Calculated properties

Compound & System & Method & Remark & ²⁹Si isotropic hyperfine coupling constant [MHz] & ²⁹Si anisotropic hyperfine parameter b (with A∥ = a + 2b) [MHz] \\
\hline
4H-silicon carbide & Cl dopant on a C site next to a B dopant on a Si site, 4H polytype, charge +1, spin 1/2, on the hexagonal site of C and the quasi-cubic site of Si, about C1 symmetry, nucleus: Si with 4 C at 1.89 to 1.90 Å and 1 Si at 2.64 Å, 2.64 Å from the atom with the most spin & HSE06 & the isotropic part lacks core polarization & -23.5 & -1.28 \\